Calculated properties

| compound | space group | case | functional | remark | isotropic part of the zinc-67 hyperfine coupling [MHz] | axial component (A∥ − A_iso)/2 of the ⁶⁷Zn hyperfine tensor [MHz] |
|---|---|---|---|---|---|---|
| wurtzite zinc monoxide | #186 | vacancy–Mg defect pair (VZn–MgZn), charge +1, spin 3/2, about Cs symmetry, nucleus: Zn with 4 O at 1.94 to 2.00 Å, 2.0 Å from the atom with the most spin, mean of 2 alike, the higher in isotropic coupling's size of 2 such | DD-PBE0 on HSE06 geometries | the isotropic part lacks core polarization | -6.37 | -0.64 |
| monoclinic InGaZnO4 (indium gallium zinc oxide) | #10 | vacancy–W defect pair (VIn–WIn), Ga and Zn ordered in rows, charge +1, spin 1/2, on the In site with 6 O at a mean 2.19 Å and the In site with 6 O at a mean 2.19 Å, about C1 symmetry, nucleus: Zn with 5 O at 1.97 to 2.20 Å, 2.02 Å from the atom with the most spin | HSE06 hybrid DFT | the isotropic part lacks core polarization | -17.8 | 1.95 |